DFT-HSE06 run on baddeleyite (zirconia), Ge–La complex (Ge_Zr–La_Zr), charge 0, spin 1/2, about C1 symmetry, nucleus: Zr with 7 O at 2.02 to 2.37 Å, 2.13 Å from the atom with the most spin (remark: a lower, rearranged state exists; the isotropic part is numerically unsure by about 3 MHz; the isotropic part lacks core polarization) finished: a_iso(⁹¹Zr) = 13.7 MHz